Formula	Symmetry	System	Method	Remark	Result	expt.
Ti3AlC	Cmcm	point defect Si_C, 1 of 6 replaced	LDA	doubtful: it includes the strain energy of another functional's geometry	substitution energy E_sub 2.54 eV	-
Hf2Ir2CoNiAl2	P-4m2	-	PBEsol	-	density of states N(E) averaged over approximately EF ± 0.4 eV 0.524 states/eV per atom; spin polarization ratio near the Fermi energy 8.82 %; max. atomic spin moment ms 1.006 μ_B	-
HfCrFeAl	F-43m	(110)-oriented surface, 6.5 Å thick layer	mBEEF	doubtful: it includes the strain energy of another functional's geometry	surface energy γ 2.34 J/m^2	-
AlBN2	R3m	(11-20)-oriented surface, 7.1 Å thick layer	LAK	doubtful: it includes the strain energy of another functional's geometry	surface energy γ 1.38 J/m^2	-
MgCd5S2Se4	R3	As substituting for Se (next to 3 Cd and 1 Mg), 1 in 8	vdW-DF2	doubtful: the moment doesn't fit the electron count, so bands are partly filled on this k-mesh	calculated widest gap in the density of states around EF 0.261 eV; calculated gap between the highest occupied and lowest unoccupied levels 0.000 eV	-
TaV5Ni2	P-4m2	-	HSE06	doubtful: it includes the strain energy of another functional's geometry	formation enthalpy -0.09 eV/atom	-
Ta5W6Mo	Immm	-	PBEsol	-	density of states N(E) averaged over approximately EF ± 0.4 eV 0.583 states/eV per atom	-
Cd4Hg3Te7	Imm2	neutral Cd vacancy (site 3 of 4), 28-atom cell	PBEsol	-	average outward relaxation of the first-neighbor shell around the defect -0.285 Å; max. displacement of host atoms 0.299 Å	-
Sc6Ru3Ir2	Immm	-	PBEsol	-	longitudinal sound velocity vl (polycrystalline) 4.947 km s⁻¹; polycrystalline shear wave velocity 2.449 km s⁻¹; θD^el 316.6 K	-
CrRu2Zn	P4/mmm	-	PBEsol+DMFT	-	maximum long-time d-shell magnetic moment in the paramagnetic phase 0.586 μ_B; largest instantaneous d-shell magnetic moment 2.043 μ_B	-
Ni8Au3	C2/m	-	EAM (force field)	-	θD^el 268.4 K	-
BaSrTlInI6	R3	-	PBEsol	-	calculated energy gap 2.84 eV	-
wurtzite boron monophosphide	-	point defect Si_P, 1 of 18 replaced	WC	-	calculated widest gap in the density of states around EF 0.712 eV; calculated gap between the highest occupied and lowest unoccupied levels 0.000 eV	undoped BP (zinc blende, F-43m): band gap 2.0 eV
Co5NiCu2	Pmm2	-	r2SCAN	-	density of states N(E) averaged over approximately EF ± 0.4 eV 0.839 states/eV per atom; spin polarization ratio near the Fermi energy -66.03 %; max. atomic spin moment ms 1.954 μ_B	-
ZrVCo	Imma	-	PBEsol	-	density of states N(E) averaged over approximately EF ± 0.4 eV 1.117 states/eV per atom	-
PtSiS	-	film with its surfaces parallel to the (100) planes, around 9 Å in thickness	N12-SX	-	CBM depth below vacuum 4.47 eV	-
LaCuO3	Ama2	point defect Ca_La, 1 of 8 replaced	BEEF-vdW	-	substitution energy E_sub 3.63 eV	-
KRuOCl4	C2/m	-	HSE06+D3(BJ)	-	max. atomic spin moment ms 0.729 μ_B	-
TiMnO4	P21/c	neutral O vacancy (next to 1 Mn and 2 Ti), 36-atom cell	r2SCAN	doubtful: the moment doesn't fit the electron count, so bands are partly filled on this k-mesh	total spin moment per cell 0.667 μ_B; max. atomic spin moment ms 3.184 μ_B	-
ScRu3Sn2	P-3m1	(10-10)-oriented surface, 11.7 Å thick layer	MACE-MPA-0 (machine-learned potential)	-	surface energy γ 1.89 J/m^2	-
Sr2AuGe3	Fmmm	neutral point defect V_Sr (next to 4 Au and 8 Ge), simulation box of 24 atoms	HSE06	-	density of states N(E) averaged over approximately EF ± 0.4 eV 0.259 states/eV per atom	-
HfGeO4 (hafnium germanate)	P-421m	point defect Ga_Ge, 1 of 4 replaced	HSE06	-	substitution energy E_sub 1.89 eV	-
Ti2W2CoPt3Si8	C2/m	-	r2SCAN	-	formation enthalpy -0.37 eV/atom	-
Y3NiGa3Si2	P-62m	(10-10)-oriented surface, 5.9 Å thick layer	HSE06	doubtful: it includes the strain energy of another functional's geometry	surface energy γ 1.18 J/m^2	-
FeSbTe	P21/c	-	HSE06	-	calculated energy gap 0.76 eV	-
Ca2Zn3Ge	Pmc21	(110)-oriented surface, 7.6 Å thick layer	BEEF-vdW	-	density of states N(E) averaged over approximately EF ± 0.2 eV 0.612 states/eV per atom	-
Ti3InN	C2/m	-	WC	doubtful: it includes the strain energy of another functional's geometry	formation enthalpy -1.02 eV/atom	-
Zr8C5N	Immm	-	vdW-DF-C09	doubtful: it includes the strain energy of another functional's geometry	formation enthalpy -1.11 eV/atom	-
Cu6CrO8	Fm-3m	neutral point defect V_Cu, simulation box of 30 atoms	r2SCAN	doubtful: the cells may be in different spin or electronic states, so their differences needn't come from the stated change	density of states N(E) averaged over approximately EF ± 0.4 eV 0.273 states/eV per atom; spin polarization ratio near the Fermi energy 11.03 %; total spin moment per cell 8.786 μ_B; max. atomic spin moment ms 2.473 μ_B	-
WMo2S4Te2	Cm	-	r2SCAN+rVV10	-	average electron effective mass 0.58 m_0	-
La4N2O	R-3m	(11-20) surface, 9.1 Å film	vdW-DF3-opt2	doubtful: it includes the strain energy of another functional's geometry	surface energy γ 1.08 J/m^2	-
LaZnSi	I-4m2	-	r2SCAN	-	density of states N(E) averaged over approximately EF ± 0.2 eV 0.576 states/eV per atom	-